Al5As5In2Sb2 [R3m] by DFT (PBEsol) => energy of formation -0.25 eV/atom
CdHg3S3Se [Amm2] by DFT (LDA) => energy of formation -0.34 eV/atom
HfO4V [I-4m2], started as F222 by DFT (LDA) => energy of formation -3.29 eV/atom
Sr2TiPbO6 [P4/mmm] by DFT (PBE) => energy of formation -2.34 eV/atom
ordered In1.5Al0.5O3 [R3] by DFT (PBEsol) => energy of formation -1.99 eV/atom
Li2TaNbS6 [R3] by PET-OMat-S (machine-learned potential) => energy of formation -0.94 eV/atom
ScIn2AlN4 [P-42m] by MACE-MPA-0+D3(BJ) (machine-learned potential) => energy of formation -0.79 eV/atom
C2Fe7Tb3 [P63/mmc] by DFT (PBE) => energy of formation -0.10 eV/atom
AuNi2Sn [Fm-3m] by DFT (PBE) => energy of formation -0.13 eV/atom
NiPS4 [C2/m] by rVV10 => energy of formation -0.32 eV/atom
YAlO3 [R-3c] by DFT (PBEsol) (remark: doubtful: it includes the strain energy of another functional's geometry) => energy of formation -3.47 eV/atom; vs expt.: YAlO3 (perovskite, Pnma): formation enthalpy = -1813.4 kJ/mol (298 K)
SrHgOTe [Cmcm] by DFT (PBE) => energy of formation -1.06 eV/atom